Computed values

compound; symmetry; case; theory; remark; result
O-site N dopant in amorphous InGaZnO (In/Ga/Zn = 3/1/1); -; O site, originally CN = 4 with r(O–In) = 2.10, 2.18, 2.23, 2.40 Å; DFT-HSE06; "a learned potential made the glass; not checked against measurements, and a related check on crystals missed; a single hole may be bound too weakly; one site in one model"; "charge-state transition level (1+/0) under the CBM 1.18 eV; charge-state transition level (0/1-) under the CBM 1.02 eV; charge-state transition level (1+/0) referenced to the VBM 1.11 eV; charge-state transition level (0/1-) referenced to the VBM 1.27 eV"
InGaZnO4; P2/m; Zn on In's site, Ga and Zn ordered in rows, charge 0, spin 1/2, on the In site with 6 O at a mean 2.19 Å, about C2h symmetry, nucleus: Zn with 6 O at 2.04 to 2.29 Å, part of the defect, 2.04 Å from the atom with the most spin; DFT-HSE06; -; "⁶⁷Zn electric quadrupole coupling e²qQ/h 9.05 MHz; quadrupole asymmetry parameter 0.04; atomic spin population (Voronoi partitioning) 0.093 electrons; net s-electron spin within the atom's projector augmented-wave sphere -0.023 electrons; p-orbital spin population in the atom's PAW sphere -0.019 electrons; N_d↑ − N_d↓ in the atom's PAW sphere 0.139 electrons"